Simulation summary

[PBE+D3(BJ)] tetradymite-type Sb2SeTe2 (R-3m), +1.5% uniaxial strain along [11-20]: lowest optical phonon frequency at Γ (imaginary shown as negative) = 48.83 cm⁻¹
[PBE] H-phase Ti₂AlC, under 9 GPa: lowest optical phonon frequency at Γ (imaginary shown as negative) = 104.7 cm⁻¹
[PET-OMat-S (machine-learned potential)] Zn₄SnSiO₈ (I4̄), -0.5% equibiaxial strain in (110): lowest optical phonon frequency at Γ (imaginary shown as negative) = 84.95 cm⁻¹
[PBE] aluminum niobate (AlNbO₄) (P4̄m2): lowest optical phonon frequency at Γ (imaginary shown as negative) = 49.84 cm⁻¹
[PBE+D3(BJ)] γ-indium monoselenide (R3m), uniaxially strained by +3% along [0001], zero transverse strain: lowest optical phonon frequency at Γ (imaginary shown as negative) = 37.63 cm⁻¹
[PBE] YScGaN3 (I4mm): lowest optical phonon frequency at Γ (imaginary shown as negative) = -178.8 cm⁻¹
[LDA] KHF2 (I4/mcm), +2.4% biaxial strain in the (110) plane, other dimensions held: lowest optical phonon frequency at Γ (imaginary shown as negative) = 107.0 cm⁻¹, mean clamped-ion dielectric constant = 1.990, n_∞ (orientational average) = 1.411; vs experiment: unstrained KHF2 (I4/mcm): refractive index = 1.327 (at 589 nm, least principal value)
[PET-OMAD-S (machine-learned potential)] GeSi3 (P-6m2), +0.75% biaxial strain in the (11-20) plane: lowest optical phonon frequency at Γ (imaginary shown as negative) = 61.43 cm⁻¹
[SevenNet-l3i5 (machine-learned potential)] In₃BN₄ (P3m1): lowest optical phonon frequency at Γ (imaginary shown as negative) = -355.1 cm⁻¹
[PBEsol] CdO (F-43m), +2% biaxial strain in the (110) plane, other dimensions held: lowest optical phonon frequency at Γ (imaginary shown as negative) = 306.2 cm⁻¹
[PBEsol] 4H-zinc selenide, +1.2% equibiaxial strain in (0001): lowest optical phonon frequency at Γ (imaginary shown as negative) = 41.98 cm⁻¹
[LDA] NbTaGe2 (P4/mmm): lowest optical phonon frequency at Γ (imaginary shown as negative) = -44.45 cm⁻¹
[PBE] ScNbMo₂Fe₂ (Imm2): lowest optical phonon frequency at Γ (imaginary shown as negative) = 88.95 cm⁻¹
[PBE] fluorite-type cobalt disilicide (Fm3̄m), under uniaxial strain of +3% in the [110] direction: lowest optical phonon frequency at Γ (imaginary shown as negative) = 297.2 cm⁻¹
[PET-OMat-S (machine-learned potential)] ordered Mg₀.₇₅Zn₀.₂₅O (Cmmm), under uniaxial strain of -0.8% in the [010] direction: lowest optical phonon frequency at Γ (imaginary shown as negative) = 142.7 cm⁻¹
[Stillinger-Weber (force field)] Cd₃Hg₃S₅Se (P3m1): lowest optical phonon frequency at Γ (imaginary shown as negative) = 30.86 cm⁻¹
[PBEsol] TaRuRhCo (Pmmm), uniaxially strained by +3% along [010], zero transverse strain: lowest optical phonon frequency at Γ (imaginary shown as negative) = 120.0 cm⁻¹
[MACE-MPA-0+D3(BJ) (machine-learned potential)] wurtzite zinc oxide (P6₃mc): lowest optical phonon frequency at Γ (imaginary shown as negative) = 91.21 cm⁻¹
[SevenNet-l3i5 (machine-learned potential)] Cr₆PAs₅ (R32): lowest optical phonon frequency at Γ (imaginary shown as negative) = 55.55 cm⁻¹
[PBE+D3(BJ)] Sc2Se2Te (R3m), -1.5% biaxial strain in the (0001) plane, other dimensions held: lowest optical phonon frequency at Γ (imaginary shown as negative) = 65.13 cm⁻¹
[PET-OMat-S (machine-learned potential)] Ru2Pd2GeSi3 (Pm): lowest optical phonon frequency at Γ (imaginary shown as negative) = 97.18 cm⁻¹
[PBEsol] HfSeO, sheet, +2% biaxial strain in its plane: lowest optical phonon frequency at Γ (imaginary shown as negative) = 126.3 cm⁻¹
[MACE-MPA-0 (machine-learned potential)] Sb₂SSeTe, nanosheet, isotropic in-plane strain of +1.5%: lowest optical phonon frequency at Γ (imaginary shown as negative) = 36.67 cm⁻¹
[PET-OMat-S (machine-learned potential)] Li₂NiHfS₄ (P2/m): lowest optical phonon frequency at Γ (imaginary shown as negative) = -81.10 cm⁻¹